Computed values

When EuCr2B6 [Immm] is calculated with r2SCAN, the enthalpy of formation is -0.48 eV/atom.
We ran r2SCAN+rVV10 on Bi2LaCs3S6 [C2/m] and found that its electron density-of-states effective mass is 1.0 m₀, its effective density of states for electrons at room temperature is 2.5e+19 per cm³, its energy difference between the first and second conduction bands is 0.79 eV, its hole effective mass is 1.6 m₀, its hole density-of-states effective mass is 3.3 m₀ and its Nv at room temperature is 1.5e+20 per cm³.
When Na2U2SiO8F2 [I41/amd] is calculated with r2SCAN shifted to the HSE06 gap, the static index of refraction (electronic only) is 1.73, the ε∞ is 3.00, the RI at 589 nm is 1.77, the optical anisotropy Δn in the long-wavelength limit is 0.109, the birefringence at 589 nm is 0.115 and the constringence is 30.
When InPt2Ca2 [Immm] is calculated with r2SCAN, the hyperbolic bandwidth is 0.00 eV and the average interband ε₂ between 800 and 2500 nm is 20.
When SnPtRu2Sc4 [R-3m] is calculated with r2SCAN, the elastic modulus c11 is 206 GPa, the elastic modulus c12 is 107 GPa, the elastic modulus c13 is 93.1 GPa, the elastic modulus c33 is 209 GPa, the elastic modulus c44 is 49.5 GPa and the elastic modulus c14 is -14.4 GPa.
We ran r2SCAN+rVV10 on C18H12Br2O2 [P21] and found that its enthalpy of formation is -0.07 eV/atom.
When Rh3HoSi2 [P6/mmm] is calculated with r2SCAN, the mean atoms-in-molecules (AIM) charge on Ho is 1.76 e, the mean atoms-in-molecules (AIM) charge on Rh is -0.98 e and the mean atoms-in-molecules (AIM) charge on Si is 0.60 e.
When K8AlSb4 [Fd-3m] is calculated with r2SCAN+rVV10, the theoretical Eg^SOC is 0.00 eV.
We ran r2SCAN on TaAlBaO5 [C2/c] and found that its E_above_hull is 39 meV atom⁻¹, its energy of cohesion is 6.74 eV/atom, its theoretical density is 6.26 g/cm3 and its ΔHf (incl. SOC) is -3.269 eV/atom.
We ran r2SCAN+U+rVV10 on Cu2Rb3Br2Cl5 [I4/mmm] and found that its Rb 4p PDOS per atom integrated over occupied states is 6.0, its occupied Rb 4p band centre relative to EF is -9.29 eV, its Cu 3d PDOS per atom integrated over occupied states is 9.5, its occupied Cu 3d band centre relative to EF is -3.37 eV, its Br 4p PDOS per atom integrated over occupied states is 5.6 and its occupied Br 4p band centre relative to EF is -1.69 eV.
We ran r2SCAN on GaZn5Au6 [Cmmm] and found that its ωp is 8.37 eV, its rms electron group velocity at EF is 13.8 ×10⁵ m/s, its electrical resistivity times electron MFP is 9.94 ×10⁻¹⁶ Ω m², its min. plasma freq. is 8.22 eV, its largest principal plasma frequency is 8.64 eV and its ρ0λ along the best axis is 9.28 ×10⁻¹⁶ Ω m².
We ran r2SCAN on Ru6Nb5Ta [Cmmm] and found that its CIE 1976 lightness is 79, its a* value is 1, its CIE 1976 b* coordinate is -5 and its C* (CIELAB color) is 5.